Within DFT (PBEsol), Ag2In3 in #12 (0.5 GPa) is found to have a cell length a of 5.699 Å, a b-axis length of 3.225 Å, a c-axis lattice parameter of 11.54 Å, a density of 8.898 g/cm^3 and a mean distance to the closest neighbouring atom of 2.892 Å. Within AM05+SOC, SnGe4Si in P3m1 (-2.25% biaxial strain in the (11-20) plane) is found to have a calculated bandgap of 0.0 eV. Within DFT (PBE), an atomically thin sheet of BiCl3 (cell parameters taken from YCl3) is found to have an ionisation energy of 7.7 eV. Within DFT (LDA), AlInN4Y2 in #10 is found to have a cell volume per atom of 12 Å^3/atom. Hg3Tl in #221 (cell parameters taken from MgHg3) was studied in DFT (r2SCAN), where its mean distance to the closest neighbouring atom equals 3.167 Å and its avg. NN distance at the Tl site (12 neighbors) equals 3.167 Å. AuIn in Cmmm (at 6 GPa) was studied in DFT (LDA), where its mean density of states in a window of roughly ±0.2 eV centred on E_F equals 0.253 states/eV per atom. MnN in I4/mmm was studied in DFT (PBEsol), where its magnetic moment equals 0.0 μ_B/atom. orthorhombic N2SiZn in #33 (strained +6.75% in shear between [010] and [001]) was studied in DFT (PBE), where its reciprocal of the direction-averaged inverse hole effective mass equals 1.157 m_e, its energy relative to the unstrained structure equals 16.48 meV/atom and its shear stress equals 7.381 GPa.